Calculated properties

r2SCAN gives RbCoPaS3 (space group Cmcm) a Co quadrupolar coupling constant C_Q (absolute value) of 63.7 MHz and a Co NQR frequency ν_NQR (highest line) of 13.3 MHz.